DFT results

the reaction Ru(CH2CHCHCH2)(PhEt)* → Ru(cyclo[C(CHCH3)CHCHCHCHCH])(CH2CHCHCH2)* + H* on Ru(0001), PhEt: ethylbenzene / RPBE//rev-vdW-DF2 (remark: this method puts whole depositions too far uphill) / surface reaction energy ΔE, each adsorbate in its own cell: -0.66 eV
wz-AlN with a cation-site In concentration of 50%, stress-free, one quasi-random Al24In24N48 cell / r²SCAN (remark: the same calculation in r2SCAN+rVV10 missed its lab check) / thickness-extensional coupling factor squared, k_t²: 5.1 %
indium gallium zinc oxide (InGaZnO4) (P2/m, no. 10), pair made of a gallium antisite on the zinc site and a zinc antisite on the gallium site (Ga_Zn–Zn_Ga), Ga and Zn ordered in rows, charge +1, spin 1/2, about C1 symmetry, nucleus: Ga with 4 O at 1.86 to 1.90 Å, part of the defect, 4.17 Å from the atom with the most spin / DD-PBE0 on HSE06 geometries / nuclear quadrupole coupling constant (NQCC) of gallium-69: 11.5 MHz / Voronoi spin population of the atom: 0.000 electrons
free pair of neutral xenon and rhenium atoms, lowest electronic state found, classical scattering by the repulsive part of the potential, Xe striking Re at rest, by laboratory energy / scalar-relativistic r2SCAN (remark: not checked against measurements) / Sn at 171 eV: 489 eV Å² / Sn at 512 eV: 949 eV Å² / Sn at 1705 eV: 1810 eV Å² / Sn at 5115 eV: 3040 eV Å²
gaseous Ir(EtCp), name: (ethylcyclopentadienyl)iridium / ωB97M-V without VV10//ωB97X-D3(BJ) (remark: not checked against measurements) / static isotropic electronic polarizability α_iso: 19.2 Å^3
wz-AlN with a cation-site In concentration of 8.33%, stress-free, one quasi-random Al44In4N48 cell / HSE06 / ε⊥(0) relative to c at fixed strain: 8.01 / c-axis static dielectric constant, strain-clamped: 9.42
splitting of surface-bound C2H4 into 2 surface-bound CH2 fragments on silicon-terminated NiSi2(111) / r2SCAN+rVV10//rev-vdW-DF2 (remark: not checked against measurements) / surface reaction energy ΔE, each adsorbate in its own cell: 0.96 eV
exchange reaction GaF3(g) + Si2H6(g) → GaHF2(g) + SiH3SiH2F(g) / ωB97M-V//ωB97X-D3(BJ) / Eckart tunneling correction factor for the highest transition state at 100 °C: 1 / Eckart tunneling correction factor for the highest transition state at 200 °C: 1 / Eckart tunneling correction factor for the highest transition state at 300 °C: 1 / Eckart tunneling correction factor for the highest transition state at 400 °C: 1
superlattice of alternating (110) layers of perovskite SrTiO3 and BaTiO3, 3 and 1 cation planes in turn, stress-free, space group Pm, pseudocubic axes a ≤ b / LDA (remark: the same calculation in r2SCAN+rVV10 missed its lab check; functionals disagree on how polar it is; the cell is polar, so this may be a frozen ferroelectric's response; omits the quantum motion that keeps real SrTiO3 non-polar) / frequency of the a-polarised soft phonon: 31 cm^-1 / soft-mode wavenumber along b: 31 cm^-1 / soft-mode frequency along the c axis: 44 cm^-1 / relative contribution of the soft mode to the lattice dielectric constant along a: 0.48 / soft-mode share of the b-axis lattice permittivity: 0.48 / fraction of the c-axis ionic permittivity due to the soft mode: 0.70
non-crystalline In-Ga oxide of metal composition In:Ga = 1:2, O atom (neighbours Ga at 2.02 Å (which has 5 O), In at 2.07 Å (5 O), In at 2.11 Å (5 O), Ga at 2.20 Å (5 O); 2.73 Å from the defect) at an O vacancy (charge 0; the missing O was bonded to 2 In and 2 Ga; nearest metals Ga at 1.5 Å, In at 1.9 Å, In at 2.3 Å, Ga at 2.5 Å and Ga at 3.4 Å) / HSE06 ΔSCF on r2SCAN geometries (remark: not checked against measurements; a learned potential made the glass) / O 1s BE shift vs. mean O BE of the defect-free film: -0.45 eV
gaseous SnF2Cl2⁻, doublet, anion of: dichlorodifluorotin / ωB97X-D3(BJ) / ZPE correction: 0.140 eV / lowest harmonic vibrational frequency: 55 cm^-1 / highest ν_harm: 567 cm^-1
HfO2 + 3.12 at.% Ca (cation basis), orthorhombic Pbca, antipolar, with 1.56% of O sites empty to balance the dopant charge, clamped to the polar phase's (111) plane at 0% biaxial strain, in its own lowest orientation, one quasi-random Hf31CaO63 cell / HSE06 on r2SCAN+rVV10 geometries (remark: not checked against measurements) / E_HOMO − E_HOMO(polar Pca2_1 film), anion-aligned: -0.09 eV / ΔEC relative to the polar Pca21 film (aligned at the anions): 0.15 eV
non-crystalline Ga-Zn oxide of metal composition Ga:Zn = 5:1, Ga atom (neighbours O at 1.83, 1.86, 1.87, 1.94 and 2.13 Å; nearest metal Ga at 2.91 Å; 5.11 Å from the defect) at an O vacancy (charge +1; the missing O was bonded to 3 Ga; nearest metals Ga at 1.9 Å, Ga at 2.1 Å, Ga at 2.4 Å, Ga at 2.4 Å and Ga at 3.2 Å) / HSE06 on r2SCAN geometries (remark: a learned potential made the glass; this form is never the stable one in HSE06) / s-like net spin within the atom's PAW radius: 0.002 electrons / p-projected spin density integrated over the atomic PAW sphere: 0.001 electrons / l = 2 spin population in the atom's PAW augmentation sphere: 0.001 electrons
dangling bond on a germanium atom with two Ge and one O nearest neighbors, in the vicinity of the Al2O3/Ge(001) interface, 0.3 Å into the Ge from interface 2, the lower (001) face of Ge against Al2O3, total charge +1, reaction: Ge-H + H on an anion → bare Ge + H2 / r²SCAN (remark: one path at one site in one model; not checked against measurements) / forward activation energy: 1.27 eV / activation energy for the reverse reaction, Ea,r: 0.20 eV / EFS − EIS: 1.07 eV
gas-phase reaction TaEt5 + HF → TaEt4F + C2H6 / transition-state theory on ωB97M-V//PBE0-D3(BJ) (remark: not checked against measurements; the reactants first form a complex; the barrier from the reactants' complex may be much higher) / lg(k′/s⁻¹) at 200 °C and 100 Pa coreactant partial pressure, pseudo-first-order: 3.2 / lg(k′/s⁻¹) at 300 °C and 100 Pa coreactant partial pressure, pseudo-first-order: 3.0 / lg(k′/s⁻¹) at 400 °C and 100 Pa coreactant partial pressure, pseudo-first-order: 2.9
SiOCN (amorphous, 11 at% H, model formula Si40O40N18C10H14), reaction Si-C + HF → Si-F + H-C of one molecule with one Si-C bond, at one 1.86 Å bond picked as typical, with the attacked Si bonded to 2 O, 1 N and 1 C, and the leaving C to 2 H and 2 Si at angles of 109°, 110° and 112° to the bond, with the molecule beside it, before it reacts / r2SCAN+rVV10 (remark: the glass is a bond-switching model) / distance of the departing carbon atom from the attacked silicon atom: 1.85 Å / Si–F_mol distance at the attacked Si: 3.47 Å / distance between the F of the molecule and the transferred H: 0.95 Å / leaving C–transferred H separation: 2.80 Å
elementary step CHC* → C2* + H* on the Si-terminated (011) surface of PtSi (axes b < a < c) / rev-vdW-DF2 (remark: not checked against measurements) / surface reaction energy ΔE, each adsorbate in its own cell: 0.89 eV
clean NiAl(110), etch step HBr(g) → Br (on 1 Al and 2 Ni) + H (on 1 Al and 1 Ni) (HBr breaking its H-Br bond), 0.92 nm² cell / r2SCAN+rVV10 (remark: not checked against measurements) / energy of adsorption before the reaction step (negative if bound): -0.29 eV / product energy with respect to the separated reactants: -1.65 eV
CH3N(CH)NH2* → CH3NCH* + NH2* on Co(0001) / rev-vdW-DF2 (remark: not checked against measurements) / surface reaction energy ΔE, each adsorbate in its own cell: -1.55 eV
amorphous In-Ga-Zn oxide (In:Ga:Zn = 1:3:2), O atom (bonded to 1 In and 3 Zn; 3.70 Å from the defect) at interstitial H (charge +1; as a hydroxyl; nearest metals Zn at 2.5 Å, In at 2.7 Å, Zn at 2.8 Å, Ga at 3.0 Å and Zn at 3.0 Å) / r²SCAN (remark: not checked against measurements; a learned potential made the glass; without the cell's charged background, about 0.2 eV higher per unit of positive charge; with the core hole its sign may differ) / initial-state O 1s core-level binding energy shift relative to the O average in the defect-free film: 0.19 eV / initial-state chemical shift of the O 1s XPS binding energy from the same atom's defect-free value: 0.45 eV
amorphous oxide with a metal composition of In:Ga:Zn = 2:3:1, O atom (bonded to 1 In, 1 Ga and 1 Zn; 3.90 Å from the defect) at interstitial H (charge -1; as a hydroxyl; nearest metals Zn at 2.5 Å, Ga at 2.5 Å, Ga at 2.6 Å, Ga at 2.8 Å and Ga at 3.2 Å) / LAK on r2SCAN geometries (remark: such values missed their lab check; a learned potential made the glass; metals trap two of the electrons, and in HSE06 such forms are almost never as stable as charge +1) / ¹⁷O QCC (C_Q): -5.01 MHz
amorphous SiO2 with 4.1×10¹⁴ OH/cm², reaction O-[C4H12NSi]* + RuCp2 → O-Ru(C5H5)* + [C4H12NSi]C5H5 (RuCp2 = bis(cyclopentadienyl)ruthenium) at a full inhibitor layer of bis(dimethylamino)dimethylsilane (bound by SiMe2(NMe2)2 + H* → SiC4H12N* + C2H7N; 2.1 per nm²), less one molecule per cell,, 1.45 nm² cell / r2SCAN+rVV10 (remark: not checked against measurements; one patch of a glass that a learned potential made; the reference layer relaxed to a lower form; the slab has a lower form) / energy of the adsorbed products relative to the separated reactants: 2.44 eV / net reaction energy with reactants and products at infinite separation: 3.58 eV
Hf5NiSn3 (P63/mcm), r2SCAN structure / r2SCAN+SOC / ballistic conductance per unit area across the (0001) plane: 0.602 ×10¹⁵ S/m² / ballistic conductance per unit area across the (10-10) plane: 0.278 ×10¹⁵ S/m² / ballistic conductance per unit area across the (11-20) plane: 0.283 ×10¹⁵ S/m² / ballistic conductance per unit area across the (10-11) plane: 0.500 ×10¹⁵ S/m²
gaseous AlMe(OH)⁻, singlet, anion of: hydroxo(methyl)aluminium / ωB97X-D3(BJ) / distance between the aluminum and carbon atoms: 2.037 Å / distance between the aluminum and oxygen atoms: 1.793 Å / θ(C–Al–O): 99 °
α-Ti (P63/mmc), H migration by the interstitial mechanism, path: the lowest for long-range travel / PBEsol (remark: a rival form or path lies close; this method missed its lab check) / Em(ΔV/V0 = -1.5%, hydrostatic strain): 0.550 eV / Em(ΔV/V0 = +1.5%, hydrostatic strain): 0.509 eV / hopping barrier for (001) biaxial strain of -2%: 0.533 eV / hopping barrier for (001) biaxial strain of +2%: 0.527 eV / minimum hopping barrier among orientations at ε = -1% under uniaxial stress σ ∥ [100]: 0.504 eV / minimum hopping barrier among orientations at ε = +1% under uniaxial stress σ ∥ [100]: 0.502 eV
gaseous SiH4 / PBE0-D3(BJ) / total dipole moment: 0.00 D / energy of the highest occupied molecular orbital (HOMO): -9.85 eV / calculated ε_LUMO − ε_HOMO: 9.75 eV / zero-point correction: 81.3 kJ/mol / standard-state entropy at 298 K: 205 J/(mol K)
gaseous WH2F⁻, quintet, anion of: fluorodihydridotungsten / ωB97M-V//ωB97X-D3(BJ) (remark: the singlet is spin-contaminated, so the true gap may differ much) / ΔE_elec(singlet − quintet): 0.55 eV
planar-constrained hexagonal h-Al0.67Sc0.33N with 25% of the cations replaced by Ga, stress-free, one quasi-random Al20Sc16Ga12N48 cell / r2SCAN+rVV10 (remark: not checked against measurements) / ΔE vs. wurtzite (B4): 136.2 meV per formula unit
free pair of neutral nitrogen and nickel atoms, lowest electronic state found, relative to the separate atoms / scalar-relativistic MP2 (remark: not checked against measurements) / interatomic potential energy U(r) at r = 0.4 Å: 788.9 eV / interatomic potential energy U(r) at r = 0.45 Å: 557.6 eV / interatomic potential energy U(r) at r = 0.5 Å: 390.5 eV / interatomic potential energy U(r) at r = 0.6 Å: 197.6 eV / interatomic potential energy U(r) at r = 0.7 Å: 105.2 eV / interatomic potential energy U(r) at r = 0.8 Å: 58.22 eV
diamond cubic Si (Fd-3m), Au on Si's site next to C on Si's site, charge +1, Cs but nearly C3v symmetry, local vibrational mode: the 2nd highest of 2 / r²SCAN / vibrational frequency in the harmonic approximation: 622 cm^-1 / harmonic frequency calculated in the 64-atom host supercell with one k-point: 602 cm^-1 / harmonic LVM frequency (defect carbon as ¹³C instead of ¹²C): 603 cm^-1
exit-channel complex of the protolysis Ir(CH2CHCH2)(CO)3(g) + HCl(g) → IrCl(CO)3(g) + CH3CHCH2(g), singlet / PW6B95-D3(BJ)//ωB97X-D3(BJ) (remark: not checked against measurements) / H(298 K) − ΣH(free reactants, 298 K): -89.0 kJ/mol
the gas-phase reaction H2O + SiH(NH2)3 → H2 + Si(OH)(NH2)3, second reactant: a molecular model of a hydride on nitride; surface modeled: silicon nitride / ωB97M-V//ωB97X-D3(BJ) (remark: not checked against measurements) / H(products) − H(reactants) at 298 K: -108.7 kJ/mol / ΔG_rxn (100 °C, 1 bar): -98.1 kJ/mol / ΔG_rxn (200 °C, 1 bar): -95.8 kJ/mol / ΔG_rxn (300 °C, 1 bar): -93.7 kJ/mol / ΔG_rxn (400 °C, 1 bar): -92.0 kJ/mol